First-principles data

With DFT-HSE06, we obtain for Cu4AgIn3Co2 in Amm2, No. 38 a density of states within about 0.4 eV of the Fermi level of 0.247 states/eV per atom, a spin polarisation near the Fermi level of -10.60 % and a largest spin moment on one atom of 1.927 μB. Calculations on the point defect Au_Co in CoTe in P4/nmm, No. 129 (sublattice concentration 1/16) with DFT (LDA) yield a density of states within about 0.4 eV of the Fermi level of 0.985 states/eV per atom. Calculations on the neutral point defect v_Mg in Ni2MgCa2 in P4/mbm, No. 127 (30-atom host supercell) with DFT-r2SCAN yield a density of states within about 0.4 eV of the Fermi level of 0.628 states/eV per atom. Calculations on the neutral point defect Al_i in AlIn2Te4 in I-42m, No. 121 (28-atom host supercell) with TM yield a density of states within about 0.4 eV of the Fermi level of 0.200 states/eV per atom. Calculations on the neutral point defect v_Zr (site 1 of 3) in TiZr6C7 in R-3m, No. 166 (42-atom host supercell) with DFT-PBEsol yield a density of states within about 0.4 eV of the Fermi level of 0.273 states/eV per atom. Calculations on Fe2Co3 in P3m1 with DFT-HSE06 yield a density of states within about 0.4 eV of the Fermi level of 0.465 states/eV per atom, a spin polarisation near the Fermi level of -51.17 % and a largest spin moment on one atom of 3.261 μB. Calculations on CrTi3C4 in R-3m, No. 166 with HISS yield a density of states within about 0.4 eV of the Fermi level of 0.186 states/eV per atom, a spin polarisation near the Fermi level of 57.16 % and a largest spin moment on one atom of 2.361 μB. With PBEsol+U, we obtain for Mo2Nb3HfN6 in P3m1, No. 156 a density of states within about 0.4 eV of the Fermi level of 0.406 states/eV per atom.